Ga₂PbO₄ (space group #40) / DFT (r2SCAN) / maximum e33 over all directions: 0.41 C m⁻² / max. longitudinal piezo coefficient d: 6.5 pC/N / largest shear component of the piezoelectric strain tensor: 16.0 pC/N / absolute value of the hydrostatic piezoelectric charge coefficient: 3.3 pC/N / longitudinal piezoelectric g constant maximised over direction: 60.1 mV m/N / highest electromechanical coupling constant K² (thickness mode): 1.3 %
PdLaSbO₆ (space group #149) / DFT (r2SCAN) (remark: signs depend on the cell's orientation) / r22: -1.65 pm/V / r41: -0.63 pm/V
Ni₃Mg₅O₈ (space group #166) / r²SCAN+U / rms atomic displacement of magnesium per Cartesian direction at 298 K: 0.063 Å / rms atomic displacement of nickel per Cartesian direction at 298 K: 0.059 Å / rms atomic displacement of oxygen per Cartesian direction at 298 K: 0.064 Å
LiKSO₄ (space group #159) / DFT (r2SCAN) (remark: without LO-TO splitting) / maximum zone-center phonon frequency (no LO-TO splitting): 1200 cm^-1
NiSnS₂O₈ (space group #12) / r²SCAN+U (remark: has imaginary modes; without LO-TO splitting) / maximum zone-center phonon frequency (no LO-TO splitting): 1246 cm^-1
Pb₈InRb₅ (space group #166) / HSE06 + SOC / ni at room temperature: 2.6e+15 per cm³ / ni at 600 K: 1.2e+18 per cm³ / ni at 900 K: 1.2e+19 per cm³
Th₂N₂Te (space group #139), holes / r²SCAN + SOC / S (600 K, doping 1e+18 cm⁻³): 512 uV/K / S (600 K, doping 1e+19 cm⁻³): 319 uV/K / S (600 K, doping 1e+20 cm⁻³): 164 uV/K / S (600 K, doping 1e+21 cm⁻³): 76 uV/K
ZnBaO₂ (space group #62) / DFT (r2SCAN) / total (electronic + ionic) dielectric constant: 13.9
Ca₄LiB₃N₆ (space group #229) / DFT (r2SCAN) / average phonon frequency of the Li atoms: 347 cm^-1 / average phonon frequency of the Ca atoms: 199 cm^-1 / average phonon frequency of the B atoms: 781 cm^-1 / average phonon frequency of the N atoms: 508 cm^-1
CsGeB₃O₇ (space group #33) / DFT (r2SCAN) (remark: signs depend on the cell's orientation) / r33: -1.60 pm/V / r23: 1.27 pm/V / r51: 0.95 pm/V / r42: 0.90 pm/V / r13: 0.62 pm/V
Mo₂WS₆ (space group #156) / hybrid DFT (HSE06) / optical dielectric constant: 10.5 / optical index n: 3.24 / optical birefringence: 1.482 / normal-incidence reflectivity from ε∞: 0.279 / electronic contribution to the polarizability: 30.4 Å³ per formula unit
SnSmF₇ (space group #14) / DFT (r2SCAN) / average phonon frequency of the Sm atoms: 152 cm^-1 / average phonon frequency of the Sn atoms: 230 cm^-1 / average phonon frequency of the F atoms: 293 cm^-1